## MoN2Ti in Pmmn
PET-OMat-S (machine-learned potential) results
volume: 9.8 A^3/atom

## BePbS4Zn2 in P3m1
DFT-PBEsol results
volume: 20.7 A^3/atom

## AuInRhY in Pmmm
MACE-MPA-0 (machine-learned potential) results
remark: doubtful: it relaxed to a cell whose proportions differ from the given one's by over 8%
bulk modulus K: 91 GPa

## MgCdPt2O6 in R3
DFT-PBEsol results
volume: 11.1 A^3/atom

## Sc4HfAg in P4/mmm
PET-OMat-S (machine-learned potential) results
bulk modulus K: 65 GPa

## ottemannite S3Sn2
DFT-HSE06 results
theoretical lowest direct bandgap: 1.331 eV

## BiInO4 in P2/c, biaxial ε∥ = +1.5%, (001) plane
DFT (LDA) results
volume: 13.1 A^3/atom

## GeSSnTe in Pm, biaxial ε∥ = -0.5%, (100) plane
DFT-PBEsol results
total energy per atom referenced to zero strain: 0.302 meV per atom
mean biaxial stress (tension positive): -0.363 GPa

## IrTa in Cmmm
HSE12s results
theoretical energy gap: 0.00 eV

## gamma-N4Si3 in Fd-3m, uniaxial [111] strain of +4.5%, laterally clamped
DD-r2SCANH results
theoretical energy gap: 4.88 eV
expt.: unstrained N4Si3 (c (cubic), Fd-3m): band gap 4.8 eV

## Ga5RhSc in P4/mmm
DFT (LDA) results
D(E) averaged from about 0.2 eV below to about 0.2 eV above EF: 0.286 states/eV per atom

## NiPtSn2 in P-3m1
DFT-HSE06 results
bulk modulus K: 134 GPa